DFT results

## BaPbTi2O6 in Amm2, -0.75% biaxial strain parallel to (001)
GGA-PBEsol results
remark: doubtful
hole mass (harmonic mean over directions): 1.195 m_e

## SnGe3Si2N8 in Imm2
GGA-PBEsol results
hole mass (harmonic mean over directions): 0.911 m_e

## matlockite-type SrFCl in P4/nmm
GGA-PBEsol results
hole mass (harmonic mean over directions): 1.436 m_e

## TlBiTeSe in C2/m
GGA-PBE results
hole mass (harmonic mean over directions): 0.182 m_e

## Ba2ZrTiO6 in Pmm2, [100] axis strained uniaxially by -1.6%
GGA-PBEsol results
remark: doubtful
hole mass (harmonic mean over directions): 1.226 m_e

## NaLiS2 in P63/mmc, uniaxial [1-100] strain of +1.6%, laterally clamped
GGA-PBEsol results
hole mass (harmonic mean over directions): 0.693 m_e
energy relative to the unstrained cell: 0.729 meV/atom
uniaxial stress, positive in tension: 0.864 GPa

## BaSrZr2O6 in Fm-3m
r²SCAN results
remark: doubtful
hole mass (harmonic mean over directions): 1.259 m_e

## wurtzite CdSe in P63mc, under 2 GPa
GGA-PBEsol results
hole mass (harmonic mean over directions): 0.182 m_e
experiment: CdSe (P63mc) at ambient pressure: hole mass = 0.6 m_e (density-of-states)

## K2SnCl6 in P21/c, +2.4% biaxial strain in the (010) plane, other dimensions held
r²SCAN results
remark: doubtful
hole mass (harmonic mean over directions): 3.462 m_e

## Sc2In2AlN5 in R3m
LAK results
hole mass (harmonic mean over directions): 0.600 m_e

## CsPbCl2Br perovskite in P4/mmm, [100] axis strained uniaxially by -1%
revPBE results
hole mass (harmonic mean over directions): 0.179 m_e

## Li3Cl2F in I4/mmm
GGA-PBEsol results
remark: doubtful
hole mass (harmonic mean over directions): 1.054 m_e

## Mg2CdGe3O6 in Cm
GGA-PBEsol results
hole mass (harmonic mean over directions): 1.566 m_e

## Ga5AlP6 in C222, +2.4% biaxial strain in the (001) plane
r²SCAN results
hole mass (harmonic mean over directions): 0.247 m_e
energy relative to the unstrained cell: 10.35 meV/atom
mean in-plane stress, positive in tension: 3.306 GPa

## Al3PAs2 in P3m1
GGA-PBEsol results
hole mass (harmonic mean over directions): 0.258 m_e

## Ag2WO4 in Fd-3m
GGA-PBEsol results
hole mass (harmonic mean over directions): 2.215 m_e
shear modulus (Hill average): 6.61 GPa
Young's modulus (Hill average): 19.35 GPa
elastic constant C11: 91.46 GPa
elastic constant C12: 84.55 GPa

## TiBiLa2O6 in R3
GGA-PBEsol results
remark: doubtful
hole mass (harmonic mean over directions): 3.010 m_e

## Zn2SiO4 in I-42d, +1.5% biaxial strain in the (001) plane, other dimensions held
GGA-PBE results
remark: doubtful
hole mass (harmonic mean over directions): 3.168 m_e

## PbNb2O6 in R3, +1% biaxial strain in the (0001) plane
GGA-PBEsol results
hole mass (harmonic mean over directions): 2.486 m_e

## alpha-quartz SiO2 in P3221, +0.5% biaxial strain parallel to (0001)
LAK results
remark: doubtful
hole mass (harmonic mean over directions): 3.237 m_e

## Ta3NbN4 in C2
GGA-PBEsol results
hole mass (harmonic mean over directions): 0.168 m_e

## La4Y2O9 in C2/m
GGA-PBE results
remark: doubtful
hole mass (harmonic mean over directions): 1.360 m_e

## antifluorite K2Se in Fm-3m, -1.5% biaxial strain parallel to (001)
PBEsol+SOC results
remark: doubtful
hole mass (harmonic mean over directions): 2.593 m_e

## Sc5GaN6 in C2/m, strained +1.5% in shear between [001] and [010]
GGA-PBE results
remark: doubtful: the gap is so narrow that the bands may be inverted
hole mass (harmonic mean over directions): 0.358 m_e

## Cu4SiCS6 in C2
GGA-PBEsol results
hole mass (harmonic mean over directions): 0.604 m_e

## CdHgI4 in P-4m2
r²SCAN+D3(BJ) results
hole mass (harmonic mean over directions): 0.603 m_e

## Pb2BiTaO6 in Amm2
GGA-PBEsol results
hole mass (harmonic mean over directions): 0.593 m_e

## SnBrI, 2D slab, fixed PbBrI cell
GGA-PBEsol results
remark: doubtful
hole mass (harmonic mean over directions): 1.923 m_e

## Mo2SSe3 in P-3m1
GFN1-xTB (tight binding) results
remark: doubtful: it relaxed to a cell whose proportions differ from the given one's by over 8%
hole mass (harmonic mean over directions): 1.091 m_e

## HfTiS4 in P-3m1, +2.4% uniaxial strain along [0001], other dimensions held
optB88-vdW results
hole mass (harmonic mean over directions): 0.233 m_e
energy relative to the unstrained cell: 1.549 meV/atom
uniaxial stress, positive in tension: 0.923 GPa

## WMo2S6 in Cm, -1.5% biaxial strain parallel to (001)
vdW-DF2 results
hole mass (harmonic mean over directions): 0.807 m_e

## BaHg2Si2S7 in Pc
GGA-PBEsol results
hole mass (harmonic mean over directions): 1.790 m_e